PBEsol run on tetragonal RhCu4Al5 (110) in P4/m, 4.6 Å thick film finished: E_vac − EF = 4.29 eV
r2SCAN run on tetragonal HfTiFe2Ir2Ga2 in P-4m2, Hf_Fe^0 center, 32-atom cell, μi = μi(pure element) (remark: doubtful) finished: formation energy = 1.28 eV
r2SCAN+rVV10 run on rhombohedral ordered K2.5Li0.5Sb in R-3m, Zn_Li center, 1 in every 4 substituted (remark: doubtful) finished: substitutional energy = 1.14 eV
PBEsol run on tetragonal SrCaGe (100) in P4/nmm, 22.0 Å thick film finished: γ_surf = 0.68 J m-2
HSEsol run on rhombohedral MgSnSi2O6 in R3, nanosheet, 1 monolayer finished: computed VBM–CBM gap = 4.65 eV
r2SCAN+SOC run on Sc4ZrAg5 in P4/mmm, (101) surface, 9.9 Å film (remark: doubtful: it includes the strain energy of another functional's geometry) finished: γ_surf = 1.50 J m-2
SG4 run on SrLa5Au6 in Cmmm, (100) surface, 7.9 Å film (remark: doubtful: it includes the strain energy of another functional's geometry) finished: γ_surf = 0.82 J m-2
r2SCAN+SOC run on orthorhombic K3F2Br in Immm finished: computed VBM–CBM gap = 5.14 eV
PBEsol run on tetragonal Fe4Pd5 in I4/mmm finished: lowest q = 0 optical phonon frequency ν_opt (minus sign if imaginary) = 65.67 1/cm
OFR2 run on tetragonal SrRuIrSi2 in I-4m2, Mo_Ru center, 1 in every 5 substituted (remark: doubtful: it includes the strain energy of another functional's geometry) finished: substitutional energy = 1.48 eV
HSE12s run on triclinic BiSb2GaTe6 in P1, nanosheet, 1 monolayer finished: computed VBM–CBM gap = 1.04 eV
PBEsol run on HfTiV10 in C2/m finished: bulk modulus K = 170 GPa